Computed values

Formula; Case; Method; Shortest F-Al bond length between adsorbate and surface [angstrom]; Largest Δd(C-F) on adsorption [angstrom]; Largest Δd(C-H) on adsorption [angstrom]
CHF3 on an initially clean (10-10) surface of AlN; coverage 1.08 × 10¹⁴ cm⁻², molecular state; r2SCAN+rVV10; 2.19; 0.044; 0.001